DFT results

## Nb$_2$N in P$\bar{3}$1m, Cr impurity, chemical potentials bounded by the elemental phases or spontaneous vacancy formation, competing compounds not considered
optB86b-vdW on r2SCAN geometries results
remark: not checked against measurements
Q$_{int}$ (equilibrium, Nb-rich, from the most stable site): 4.41 eV
Q$_{int}$ (equilibrium, N-rich, from the most stable site): 5.98 eV

## NbN in P-6m2, dissolved Re, rich limits set by the pure elements or spontaneous vacancies, ignoring other compounds
RPBE on r2SCAN geometries results
remark: not checked against measurements
Q$_{int}$ (equilibrium, Nb-rich, from the most stable site): 10.43 eV
Q$_{int}$ (equilibrium, N-rich, from the most stable site): 12.34 eV